Calculated properties

amorphous oxide of Ga and Zn in the atomic ratio 5:1, O atom (bonded to 2 Ga and 1 Zn; 2.75 Å from the defect) at interstitial H (charge -1; as H on metal; nearest metals Ga at 1.7 Å, Zn at 1.7 Å, Ga at 3.0 Å, Ga at 3.1 Å and Ga at 3.2 Å)
functional: DFT (r2SCAN)
remark: not checked against measurements; a learned potential made the glass; usually not the lowest form at this charge; includes a lasting rearrangement of the glass; without the cell's charged background, about 0.2 eV higher per unit of positive charge; with the core hole its sign may differ
initial-state O 1s binding energy relative to the average for oxygen in the defect-free film: -0.48 eV
initial-state O 1s core-level shift (CLS) from the same atom's binding energy in the pristine structure: -0.31 eV

2H-WSe2 (#194), Cr atom occupying a W lattice site
functional: hybrid DFT (HSE06)
remark: this method missed its lab check on levels
zero-phonon energy for hole capture at a centre of charge -1: 0.95 eV
reorganization energy for hole capture by the q = -1 defect: 0.10 eV
average phonon energy for hole capture in charge state -1: 19 meV
lower bound on the electron–phonon coupling strength (Huang–Rhys S) for hole capture at defect charge -1: 5.4
ΔE_b (classical, nonradiative hole capture, q = -1): 1.71 eV
PL peak position for radiative hole capture by the -1 charge state: 0.85 eV

amorphous oxide of In and Ga in the atomic ratio 1:5, O atom (bonded to 3 Ga; 2.02 Å from the defect) at interstitial H (charge +1; as a hydroxyl; nearest metals Ga at 2.4 Å, Ga at 2.5 Å, Ga at 2.7 Å, Ga at 2.7 Å and In at 3.5 Å)
functional: DFT (r2SCAN)
remark: not checked against measurements; a learned potential made the glass; includes a lasting rearrangement of the glass; without the cell's charged background, about 0.2 eV higher per unit of positive charge; with the core hole its sign may differ
initial-state O 1s binding energy relative to the average for oxygen in the defect-free film: 0.68 eV
initial-state O 1s core-level shift (CLS) from the same atom's binding energy in the pristine structure: 0.39 eV

the reaction Al(N(CH3)2)Cl2* → AlCl2* + N(CH3)2* on Al/Cu-terminated θ-CuAl2(101)
functional: harmonic transition-state theory on RPBE//rev-vdW-DF2
log10 k_fwd (s⁻¹) at 200 °C: 7.7
log10 k_fwd (s⁻¹) at 300 °C: 8.7
log10 k_fwd (s⁻¹) at 400 °C: 9.4
log10 of the reverse rate coefficient in s⁻¹ per surface site at 300 °C, for unit coverages of the reacting species: 11.2
log10 of the reactive sticking probability at 300 °C: -1.3

•N≡Ga2Al dangling bond with an added F, near the interface of Si3N4 on polar-face Al0.25Ga0.75N, depth 1.0 Å in the Al0.25Ga0.75N, N-polar (000-1) face against Si3N4, interface 2
functional: hybrid DFT (HSE06)
remark: one site in one model; the passivant doesn't stay bonded at the defect; the defect moves or rebonds away from this site; its depth differs with its charge
net spin moment of the cell at charge -2: 0.00 μ_B
nearest-neighbor distance of the F atom, to Si, charge state -2: 1.657 Å
partial charge of the fluorine atom from intrinsic atomic orbitals, charge state -2: -0.55 e

MoCl5 on clean AlN(10-10), coverage 1.08 per nm², reacted: split into MoCl4 (on Al and N) and Cl (on Al), 1 Mo-Cl bond opened
functional: r2SCAN+rVV10
remark: not checked against measurements; other products may be lower
energy of reactive adsorption from the gas phase, negative for exothermic adsorption: -6.67 eV

bare GaN(10-10) surface with no adsorbates, band of the antisymmetric C-H stretch of CH3 bonded to Si (the highest in wavenumber of 3 such; 2 modes per cell) at the reacting site after the step SiMe3(NMe2) → SiMe3* + NMe2*, cell area 1.0 nm²
functional: DFT (PBEsol)
remark: not checked against measurements; the product may have lower forms; rough, from few k-points
integrated IR absorption intensity per cell, summed over both in-plane polarisations: 4.8 km/mol

β-Si3N4(0001) (NH2: 6.0/nm², NH: 6.0/nm²), reaction N-H* + InCp → N-In* + CpH (first ligand exchange), 1.50 nm² supercell
functional: transition-state theory on HSE06-D3(BJ)//r2SCAN+rVV10 with a ωB97M-V cluster correction
remark: r2SCAN+rVV10 missed its lab check on barriers
lg(k/s⁻¹) for passage over the barrier from the adsorbed state at 300 °C: 1.3
lg(k/s⁻¹) for passage over the barrier from the adsorbed state at 400 °C: 2.9